We ran r2SCAN+rVV10 on a surface Pd atom (bonded to H and 9 Pd, and to Si of the adsorbate; 0.1 Å above the adsorbate-free surface's top heavy atom) beside reacted SiHCl3 (split into Cl3Si (on Pd) and H (on Pd)) on clean Pd(111) surface (coverage 0.95 per nm²) (remark: other products may be lower) and found that its Pd-H bond distance is 1.84 Å, its lower end of the Pd–Pd bond-length range is 2.74 Å, its longest Pd–Pd bond length is 2.85 Å and its Pd(surface)-Si(adsorbate) bond distance is 2.47 Å.